Computed values

Crystal, Space group, Case, Functional, Remark, Result
the gas-phase dissociative electron attachment e⁻ + SnH2(vinyl) → SnH2⁻ + C2H3, -, -, ωB97M-V//ωB97X-D3(BJ), not checked against measurements, thermodynamic threshold (T = 0 K) 0.93 eV
interstitial F in amorphous InGaZnO4 (cooled at 3 K/ps), -, "charge -1, as a fluoride ion, with F bonded to Zn at 2.01 Å, In at 2.10 Å, Zn at 2.44 Å", r2SCAN meta-GGA, a learned potential made the glass, "maximum harmonic wavenumber ν̃_max of the defect atoms, host held fixed 468 cm⁻¹; Bader charge on that F atom -0.81 e"
amorphous SiO2 with an OH coverage of 4.1 nm⁻², -, "etch step (*O)3Si(OH) + HI(g) → (*O)3SiI + H2O(g) (HI replacing OH), one Si at the site coordinated before the step to O at 1.59, 1.61, 1.64 and 1.65 Å, 1.45 nm² simulation cell", ωB97M-V//r2SCAN+rVV10 with a CCSD(T) cluster correction, "r2SCAN+rVV10 missed its lab check on barriers; a lower path may exist; one patch of a glass that a learned potential made; one site of one small amorphous model; the surface is metastable, as it has a lower form", "energy barrier from the adsorbed state 1.64 eV; energy of the TS referenced to the separated reactants 1.38 eV; barrier for the reverse step, starting from the adsorbed products 1.21 eV"
HfO2 (Pca2₁) doped with Si at 6.25% of the cation sublattice, -, "(111) film, +1% biaxial strain, Hf30Si2O64 SQS cell, single domain, axis 1 = long axis, axis 3 ∥ P (fluorite reference)", DFT-LDA, not checked against measurements, piezoelectric modulus e33 -2.01 C/m²; piezoelectric modulus e31 -2.40 C/m²; piezoelectric modulus e32 -1.69 C/m²; piezoelectric modulus e15 -0.50 C/m²; piezoelectric modulus e24 0.84 C/m²
O at the coherent twin boundary of a Σ3 (111)[1-10] symmetric tilt bicrystal of fcc Cu, -, "at interstitial sites, 1.51 atoms nm⁻² of solute", r2SCAN meta-GGA, -, shortest O-Cu contact 1.96 Å; Bader-analysis charge state of the oxygen solute (negative = electrons gained) -1.17 e; expansion normal to the boundary relative to the clean boundary 0.09 Å
"atomic F adsorbed on Si(111), with one CH3 on each top Si atom", -, surface coverage 0.87 /nm², r2SCAN+rVV10, not checked against measurements; a bond of the surface opens, "energy of adsorption, negative when adsorption is favorable -2.96 eV; adsorption energy referenced to half a gas-phase F2 molecule -2.10 eV"
the reaction CH3C(C)OH* → CH3C(C)O* + H* on Ru(0001), -, -, RPBE//rev-vdW-DF2, not checked against measurements, "surface reaction energy ΔE, each adsorbate in its own cell 0.01 eV"
2H-MoS2, P63/mmc, I on S's site, DD-RSH-CAM, -, "d_min(I–Mo), q = 0 2.73 Å; I dopant offset from the lattice site at q = 0 0.41 Å; d_min(I–Mo), q = -1 2.82 Å; I dopant offset from the lattice site at q = -1 0.45 Å"
nickel monosilicide, Pnma, "off-stoichiometric, +0.2 at.% Si", RPBE + dilute-defect thermodynamics, the same calculation in r2SCAN missed its lab check on diffusion in compounds, "Q_eff (E_f + E_m) for diffusion via Si vacancies, ∥ a, 300 °C 3.77 eV; Q_eff for a-axis diffusion via divacancies at 300 °C, E_f + E_m 3.06 eV; effective activation energy for Ni interstitial-mediated diffusion along the a axis at 300 °C (formation + migration) 4.18 eV; effective activation energy for Si interstitial-mediated diffusion along the a axis at 300 °C (formation + migration) 3.04 eV"
pristine monoclinic HfO2(-111), -, "ligand transfer O* + BF3 → O-BF2* + F*, which hands F to a top Hf atom (originally bonded to 6 O), 1.31 nm² slab cell", ωB97M-V//r2SCAN+rVV10, not checked against measurements; a higher saddle may lie on the way; the saddle covers only a later part of the step; the saddle covers only part of the step, "reverse activation barrier, E_a,rev 0.01 eV"
Σ3 (441)//(225) asymmetric tilt boundary about [1-10] in body-centered cubic molybdenum, -, -, r2SCAN meta-GGA, -, nearest-neighbor Mo-Mo distance (shortest) 2.45 Å
wurtzite GaN, P63mc, "vacancy of Ga next to a vacancy of N, net spin 1 μB at charge -1 and 0 μB at charge -2", HSE06 hybrid DFT, such values missed their lab check, "lattice relaxation energy in charge state -1, starting from the relaxed structure of charge state -2 0.54 eV; dimensionless Huang–Rhys coupling constant S for the defect relaxing in charge state -1 from its charge -2 geometry 13; energy of the effective phonon mode at charge -1, 1D configuration coordinate for the -1/-2 transition 35 meV; lattice relaxation energy in charge state -2, starting from the relaxed structure of charge state -1 0.65 eV; dimensionless Huang–Rhys coupling constant S for the defect relaxing in charge state -2 from its charge -1 geometry 15; energy of the effective phonon mode at charge -2, 1D configuration coordinate for the -1/-2 transition 39 meV"
amorphous In-Zn-O with In:Zn = 1:3, -, "O atom (bonded to 5 Zn; to 4 Zn without the defect; 2.84 Å from the defect) at interstitial H (charge -1; as H on metal; nearest metals Zn at 1.7 Å, Zn at 1.7 Å, Zn at 2.6 Å, Zn at 2.6 Å and Zn at 2.7 Å)", HSE06 on r2SCAN geometries, "such values missed their lab check; a learned potential made the glass; usually not the lowest form at this charge; the sign means little, as η is near 1", electric quadrupole coupling constant C_Q of the O-17 nucleus 1.88 MHz
theta-alumina, C2/m, "Al vacancy defect (Vac_Al), charge +1, spin 1, on the Al site with 4 O at a mean 1.77 Å, about C1 symmetry, nucleus: O with 1 O at 1.32 Å and 1 Al at 2.07 Å, 6.5 Å from the atom with the most spin", DD-PBE0 on HSE06 geometries, the state is in doubt, isotropic part of the ¹⁷O hyperfine tensor -32.2 MHz; uniaxial hyperfine constant b of the oxygen-17 nucleus (A∥ = a + 2b) -53.0 MHz; oxygen-17 quadrupole coupling constant (QCC) 16.8 MHz; Voronoi spin population of the atom 0.609 electrons
"bare CoSi2(111), ending in a Si-Co-Si trilayer", -, "C atom (bonded to O and Co; C-O 1.14 Å, C-Co 1.75 Å) of intact adsorbed Co(CO)3(NO), coverage 0.91 per nm²", r2SCAN+rVV10, "at best metastable, as a reacted form is lower", height z (z = 0 at the top heavy atom of the adsorbate-free surface) 2.4 Å
vapor-phase ligand metathesis of MoOCl3 with Si2H6 giving MoH(O)Cl2 and SiH3SiH2Cl, -, -, ωB97M-V//ωB97X-D3(BJ), -, quantum tunnelling correction factor at 100 °C from the Eckart model for the highest transition state 1; quantum tunnelling correction factor at 200 °C from the Eckart model for the highest transition state 1; quantum tunnelling correction factor at 300 °C from the Eckart model for the highest transition state 1; quantum tunnelling correction factor at 400 °C from the Eckart model for the highest transition state 1
tetragonal P42/nmc Hf0.5Zr0.5O2 with Ga substituting 12.5% of the cation sites and charge-compensating vacancies on 3.12% of the O sites, -, "on a (001) polar-phase template at +2% epitaxial strain, in its own energetically favored orientation, one Hf14Zr14Ga4O62 quasirandom configuration", DFT (PBEsol), "not checked against measurements; the tetragonal cell is distorted, and is tetragonal only on average", shortest pseudocubic lattice parameter 5.010 Å; middle pseudocubic lattice parameter 5.114 Å; pseudocubic long-axis length 5.349 Å
aqueous Ge-Si scission with F⁻ as the etching species (GeH(SiH3)(OH)-SiH3 cluster for SiGe), -, "extra explicit H2O: 3, etchant: 1 mol/L, pathway: direct, no adduct", PBE0-D3(BJ)/SMD//B3LYP-D4, "this method missed its lab check; no saddle was found, so a constrained structure stands in for it", "ΔG(TS1) vs. separated reactants (Ge-F forms, Ge-Si breaks, 25 °C) 139.0 kJ mol⁻¹"
gaseous Co(CO)2⁺, -, "triplet, cation of: dicarbonylcobalt", ωB97X-D3(BJ), -, q_Hirshfeld(Co) 0.50 e; Hirshfeld charge per carbonyl ligand 0.25 e; Hirshfeld spin population on the Co atom 2.00; ρ_spin per CO ligand (Hirshfeld) 0.00
interstitial O near the interface of amorphous HfO2 on amorphous InGaZnO4, -, "0.5 Å into the amorphous HfO2 from interface 1, bonded to 1 O + 1 Zn at charge +2, bonded to 1 Hf + 1 In + 1 Zn at charge -2", HSE06 hybrid DFT, one site in one model; a metastable level; includes a wider rearrangement of the stack; the defect moves or rebonds away from this site; not converged with the cell's size; its depth differs with its charge; this method missed its lab check; includes rebonding, "Franck–Condon (vertical) transition level from charge -1 to -2, above E_v of a-InGaZnO4 3.73 eV; lattice relaxation energy following the vertical -1 → -2 transition 2.46 eV; 1D configuration coordinate offset ΔQ, charge states -1/-2 24.4 amu^½ Å"
isolated neutral Cr–Os atom pair, -, "lowest electronic state found, relative to the separated-atom limit", scalar-relativistic LDA, not checked against measurements, interatomic potential energy U(r) at r = 0.3 Å 10063.5 eV; interatomic potential energy U(r) at r = 0.35 Å 6694.6 eV; interatomic potential energy U(r) at r = 0.4 Å 4546.5 eV; interatomic potential energy U(r) at r = 0.45 Å 3171.7 eV; interatomic potential energy U(r) at r = 0.5 Å 2274.4 eV; interatomic potential energy U(r) at r = 0.6 Å 1234.8 eV
polar orthorhombic HfO2 (space group Pca2_1) with 3.12% of the cations replaced by V and 1.56% of the anions replaced by N, -, "σ = 0, single SQS configuration, Hf31VO63N", r2SCAN+rVV10, -, density 10.377 g/cm³; effective polar phonon frequency ω_eff 304 cm⁻¹
H adatom on free-standing monolayer GaS, -, -, HSE06 hybrid DFT, "the same atoms are lower as another defect; such sites, shapes and spins missed their lab check", "height of the H atom above the outermost atomic plane (q = 0) 1.18 Å; Bader charge on H (q = 0) 0.02 e; net magnetic moment from spin at q = -1 0.0 μB; shortest H–Ga bond length, charge state -1 1.55 Å; height of the H atom above the outermost atomic plane (q = -1) 2.25 Å; Bader charge on H (q = -1) -0.35 e"
Cu2O(100) with 5.6 bridging OH/nm² (model of native copper oxide), -, "reaction O-H* + MoCl5 → O-MoCl4* + HCl at a full inhibitor layer of (dimethylamino)trimethylsilane (bound by SiMe3(NMe2) + H* → SiC3H9* + C2H7N; 2.8 per nm²), in-plane cell area 1.43 nm²", r2SCAN+rVV10, "not checked against measurements; an unconfirmed saddle; its electronic state is in doubt; the adsorbed precursor is ionized, so this holds only at about one per cell", reaction barrier from the adsorbed state 2.05 eV
aqueous half-reaction [Ru(OH)(H2O)5]²⁺ + H⁺ + e⁻ ⇌ [Ru(H2O)6]²⁺, -, -, ωB97M-V/SMD//B3LYP-D4 with 12 explicit outer waters, the method's mean absolute error on like measurements is 0.19 V; a structure keeps a stray imaginary mode, standard reduction potential E° versus the standard hydrogen electrode 0.29 V
"(Zn, Ge)-codoped w-AlN with Zn on 12.5% and Ge on 12.5% of cation sites", -, "zero stress, one Al36Zn6Ge6N48 special quasirandom structure (SQS), single-domain", r2SCAN meta-GGA, not checked against measurements, C11 377 GPa; C12 132 GPa; C13 100 GPa; C33 375 GPa; C44 108 GPa
amorphous In-Ga-Zn-O (In:Ga:Zn = 5:1:6), -, "Zn atom (bonded to 4 O; 3.37 Å from the defect) at interstitial H (charge +1; as a hydroxyl; nearest metals Zn at 2.4 Å, Zn at 2.5 Å, In at 2.5 Å, Zn at 2.5 Å and Ga at 2.6 Å)", HSE06 on r2SCAN geometries, such values missed their lab check; a learned potential made the glass, ⁶⁷Zn quadrupole coupling constant (C_Q) 14.2 MHz
ruthenium aluminide, Pm-3m, Ge-on-Ru substitution (Ge_Ru), LAK + defect scattering theory, not checked against measurements, dρ_0/dc (c → 0) 6.79 μΩ cm per at.%
CaTiO3 perovskite (2 Y_Ti + 1 O vacancy per 8 f.u.), -, "most favorable arrangement found, cell and ions relaxed, space group P1, referred to pseudo-cubic axes a ≤ b ≤ c", DFT (PBEsol), not checked against measurements; includes local shifts around the defects, polar displacement parallel to a averaged over titanium sites 0.020 Å; average polar displacement of Ti along b 0.093 Å; average Ti polar off-centering along c 0.096 Å
gas-phase dissociative ionization e⁻ + Hf(CH2tBu)Cl3 → Hf(CH2tBu)Cl2⁺ (rearranged) + Cl + 2 e⁻, -, -, ωB97M-V//ωB97X-D3(BJ), not checked against measurements, thermodynamic threshold (T = 0 K) 11.54 eV
wurtzite beryllium oxide, P63mc, B-on-O substitution (B_O), HSE06 hybrid DFT, this charge state isn't settled, "d_min(B–O), q = +5 1.44 Å; B dopant offset from the lattice site at q = +5 2.58 Å; d_min(B–O), q = +3 1.45 Å; B dopant offset from the lattice site at q = +3 1.05 Å; d_min(B–O), q = +2 1.41 Å; B dopant offset from the lattice site at q = +2 0.72 Å"
interstitial O in a stack of orthorhombic Hf0.5Zr0.5O2 between TiN(111) electrodes with 5.6 more O per nm², -, "1.2 Å from the electrode's outer plane at interface 1, 6.3×10¹³ per cm²", HSE06 hybrid DFT, one site in one model; the defect moves or rebonds away from this site; run without spin; not checked against measurements, "formation energy at the metal gate Fermi level, chemical potential from O2 molecules -4.39 eV"